Calculated properties

* PbFAt, substitutional Ge on the Pb site (Ge_{Pb}) in a sheet, substitution level 1/8: r2SCAN meta-GGA (remark: doubtful) electron affinity (EA) 4.23 eV